surface reaction Mo(NH)(CO)2(ads) → Mo(CO)2(ads) + NH(ads) on Mo/N-terminated β-Mo2N(001) by rev-vdW-DF2 (remark: this method puts whole depositions too far uphill; the surface itself rearranges) → reaction energy relative to isolated adsorbed species, without coadsorbate interactions -0.48 eV
monoclinic InGaZnO$_{4}$ (P2/m), ($\mathrm{Sn_{Ga}}$–$\mathrm{V_{O}}$) defect complex, with an ordered cation distribution, O site with local environment 2 Ga + 2 Zn, mean neighbour distance 1.99 Å, net spin moment 0 μB when the charge is +3 and 1 μB when it is +2, in a metastable geometry when it is +3 by HISS + one-dimensional multiphonon theory with HSE06 coupling (remark: one charge is never the lowest (negative U); the pair isn't bound at some charges; other routes probably dominate; the repulsion is overstated; such values missed their lab check badly, and real capture can be far faster) → hole capture cross-section σ$_{p}$ at 300 K via direct multiphonon emission, defect charge q = +2 before capture 4.9e-23 cm²
AlH3(NMe3) adsorbed on bare C54-TiSi2(001), molecular adsorbate, areal density 0.64 nm⁻² by rev-vdW-DF2 (remark: not checked against measurements; the thin slab distorts; the surface is metastable, as it has a lower form) → adsorbate binding energy E$_{b}$ (more negative = stronger binding) -2.14 eV
the reaction CO2* → CO* + O* on Ru(0001) precovered with 9.8 O per nm², 1.02 nm² cell by rev-vdW-DF2 → r(O···C) of the scissile bond in the transition structure 1.82 Å, rigid-slab imaginary frequency at the first-order saddle point, given as a positive number 361 cm⁻¹, total net Bader charge of the adsorbed species in the TS geometry -0.73 e, E$_{ZPE}$(TS) − E$_{ZPE}$(IS) -0.06 eV
clean Si0.25Ge0.75(001)-2×1, strained to the lattice of Si (−3.0%), reaction SiH2Cl2(g) → SiHCl2* + H* (dissociative adsorption) at the two atoms of one dimer (bare Si and bare Si), 2.36 nm² cell by r²SCAN+rVV10 (remark: one random arrangement of the alloy) → R(Si-Si) in the transition-state geometry, new bond 2.80 Å, d(H–Si) at the TS (bond formed) 1.66 Å, d(Si–H) at the TS (bond cleaved) 1.63 Å, lower bound on ν$_{imag}$ at the transition state 78 cm⁻¹
W(100) with one W atom 4.6 Å below the surface replaced by F, structural relaxation displaces fluorine from the site by RPBE on rescaled rev-vdW-DF2 geometries (remark: the same calculation in rev-vdW-DF2 missed its lab check on pure metals) → E$_{sub}$ (F from HF(g) − ½H$_{2}$(g), W to W(s)) 5.36 eV
gaseous SiI3OH, N$_{2}$ bath gas at 100 Pa, reactant at 10 Pa by unimolecular rate theory on PBE0-D3(BJ) (remark: the same calculation in ωB97M-V missed its lab check on main-group rates) → base-10 logarithm of the total one-step unimolecular dissociation rate in s⁻¹ at 100 °C -18.8, base-10 logarithm of the total one-step unimolecular dissociation rate in s⁻¹ at 200 °C -12.1, base-10 logarithm of the total one-step unimolecular dissociation rate in s⁻¹ at 300 °C -7.7, base-10 logarithm of the total one-step unimolecular dissociation rate in s⁻¹ at 400 °C -4.6, temperature needed for one-step unimolecular decomposition at a total rate of 0.01 s⁻¹ 515 °C
biaxially strained (+3.0%) clean Si(001)-(2×1), reaction C (adatom) + Si (top layer) → C (top layer) + Si (adatom) (an adatom's exchange into the top layer), surface cell area 2.51 nm² by RPBE//r²SCAN+rVV10 (remark: not checked against measurements; a bare dimer is flat rather than buckled in some state; on this stretched face a flat dimer may be lower) → reaction energy (ΔE$_{rxn}$) -0.19 eV, ΔE$_{rxn}$, product at the best site found -0.19 eV
180° domain wall on (010) in polar orthorhombic (Pca21) Hf$_{0.5}$Zr$_{0.5}$O$_{2}$, with the tetragonal pattern reversed and the polar layers in register, which is locally Pbca, cations ordered in planes that alternate along c, at -3% biaxial strain across the polar axis by r²SCAN (remark: not checked against measurements) → change in polarization across the wall, with oxygen crossing the cation plane 131.4 μC/cm2
the gas-phase reaction Hf(vinyl)(OMe)3 → HfH(OMe)3 + C2H2 by transition-state theory on ωB97M-V//PBE0-D3(BJ) (remark: not checked against measurements) → common logarithm of the unimolecular rate coefficient in the high-pressure limit (s⁻¹), 200 °C -9.3, common logarithm of the unimolecular rate coefficient in the high-pressure limit (s⁻¹), 300 °C -5.3, common logarithm of the unimolecular rate coefficient in the high-pressure limit (s⁻¹), 400 °C -2.5
unmodified copper (111), ordered monolayer of the thiol C11H24S (R-SH → RS* + ½ H2, R = undecyl), 3.64 × 10¹⁴ molecules/cm², 1 per cell by BEEF-vdW on rev-vdW-DF2 geometries (remark: not checked against measurements) → work function of the surface without the monolayer 4.99 eV
a-InGaZnO (In:Ga:Zn = 5:1:3), Zn atom (bonded to 5 O; 2.35 Å from the defect) at interstitial H (charge -1; as a hydroxyl; nearest metals Zn at 2.4 Å, In at 2.5 Å, In at 2.6 Å, In at 2.9 Å and In at 3.1 Å) by HSE06 on r²SCAN geometries (remark: such values missed their lab check; a learned potential made the glass; it may ionize in a larger cell; metals trap two of the electrons, and in HSE06 such forms are almost never as stable as charge +1; includes a lasting rearrangement of the glass) → QCC C_Q for Zn-67 15.9 MHz
RuAl(110) (clean surface), N atom (in C2H5N; bonded to 2 C, and to Al and Ru of the surface) of reacted Ta(NMe2)5 (split into C8H24N4Ta (on Al and Ru), C2H5N (on Al and Ru) and H (on Ru)), at a coverage of 1.00/nm² by r²SCAN ΔSCF on r²SCAN+rVV10 geometries (remark: not checked against measurements; other products may be lower) → N 1s core-level shift (CLS) referenced to the average of the distinct N sites bonded to 2 C and Ta in a free Ta(NMe2)5 molecule, with the adsorbate-free substrate's work function added 0.73 eV, initial-state part of the N 1s shift (relative to N bonded to 2 C and Ta in gaseous Ta(NMe2)5, the mean over its unlike such atoms, after adding the adsorbate-free surface's work function) 3.05 eV, final-state (screening) part of the N 1s shift (relative to N bonded to 2 C and Ta in gaseous Ta(NMe2)5, the mean over its unlike such atoms, after adding the adsorbate-free surface's work function) -2.32 eV
Ni(111) slab, initially bare, with S surface coverage of 4.8 atoms per square nanometre, reaction S(g) → S(surface), surface unit cell of 0.62 nm² by r²SCAN+rVV10 (remark: this method missed its lab check) → avg. reaction energy, zero to current coverage -5.32 eV
a-InGaZnO (In:Ga:Zn = 1:3:6), O atom (bonded to 1 Ga and 3 Zn; 3.74 Å from the defect) at interstitial H (charge +1; as a hydroxyl; nearest metals Ga at 2.3 Å, Zn at 2.5 Å, In at 2.6 Å, In at 2.9 Å and Ga at 2.9 Å) by HSE06 on r²SCAN geometries (remark: such values missed their lab check; a learned potential made the glass; the sign means little, as η is near 1) → ¹⁷O quadrupole coupling C_Q (eQV_zz/h) 2.08 MHz
wurtzite AlN (P63mc), Ge on Al's site, in its lowest form at each charge by HSE06 (remark: not checked against measurements) → lowest principal value of the force dipole tensor at defect charge q = +1, Fermi level at the top of the valence band (positive when it dilates the crystal) -3.1 eV, P$_{2}$ (principal elastic dipole components ordered P$_{1}$ ≤ P$_{2}$ ≤ P$_{3}$, positive = expansive), q = +1, E$_{F}$ = E$_{VBM}$ -3.1 eV, maximum eigenvalue of the elastic dipole tensor P$_{ij}$ for q = +1 and E$_{F}$ = E$_{VBM}$ (positive = expansive) 7.1 eV
diamond (C), $\mathrm{Cd_{C}}$, charge state -2, free-carrier scattering neglected by r²SCAN + T-matrix and Boltzmann transport (remark: this method missed its lab check on dopants that give free carriers) → lattice thermal conductivity at 300 K for a defect concentration of 1 × 10¹⁷ cm⁻³ 2310 W/(m K), κ$_{ph}$ (T = 300 K, n$_{def}$ = 1 × 10¹⁸ cm⁻³) 2140 W/(m K), lattice thermal conductivity κ$_{l}$ (300 K, 1e19 defects/cm³) 1440 W/(m K), phononic thermal conductivity at 300 K with 1 × 10²⁰ defects per cubic centimeter 454 W/(m K)
Ta vacancy (V_Ta) in amorphous Ta$_{40}$W$_{35}$Si$_{25}$, averaged over sites by r²SCAN (remark: not checked against measurements; a learned potential made the glass; only 2 sites gave a value; sites were chosen for an easy hop of the host's atom) → vacancy migration barrier via a neighboring Ta atom 0.94 eV
Cl⁻ production by DEA to gas-phase RhF$_{2}$Cl with RhF$_{2}$ as the neutral fragment by B2GP-PLYP-D3(BJ)//ωB97X-D3(BJ) (remark: not checked against measurements) → thermochemical threshold E$_{th}$(0 K) -1.53 eV
cubic Ir (Fm-3m), random distribution of interstitial carbon, 5.8 defects per 100 lattice sites by r²SCAN on PBEsol geometries → electronic density of states at the Fermi energy, N(E$_{F}$) 0.91 states/(eV atom)
gas-phase abstraction Rh(acac)(cod) + OH → Rh(CH3C(O)CHC(CH2)O)(cod) + H2O, acac: acetylacetonate, cod: 1,5-cyclooctadiene by ωB97M-V//ωB97X-D3(BJ) → Eckart-barrier tunneling enhancement factor at the highest saddle point at 100 °C 1, Eckart-barrier tunneling enhancement factor at the highest saddle point at 200 °C 1, Eckart-barrier tunneling enhancement factor at the highest saddle point at 300 °C 1, Eckart-barrier tunneling enhancement factor at the highest saddle point at 400 °C 1
cubic Mo (Im-3m), Os substituting for Mo at the unstable stacking fault for 1/2[11-1] slip on (112) by r²SCAN → Bader charge of Os at the site nearest the fault plane -1.16 e, nearest-neighbor distance of Os on the site nearest the fault plane 2.618 Å, osmium Bader net charge away from the fault (bulk-like site) -1.23 e, shortest interatomic distance to Os at a site far from the fault 2.738 Å, relaxation volume far from the fault -1.5 Å³
wurtzite GaN co-doped with Mg on 8.33% of cation sites and O on 8.33% of anion sites, zero pressure, one Ga$_{44}$Mg$_{4}$N$_{44}$O$_{4}$ SQS, single-domain state by PBEsol (remark: not checked against measurements) → C11 320 GPa, C12 125 GPa, C13 93 GPa, C33 347 GPa, C44 84 GPa
Rh(111) (clean surface), Mo atom (bonded to 6 F, and to Rh of the surface) of intact adsorbed MoF6, at a coverage of 1.01/nm² by RPBE ΔSCF on r²SCAN+rVV10 geometries (remark: its lab check passed, but had no case like this; its calibration, in a metal, may not carry over; less sure for a transition metal in a compound) → Fermi-referenced Mo 3d5/2 XPS binding energy calibrated to a single measured peak 230.66 eV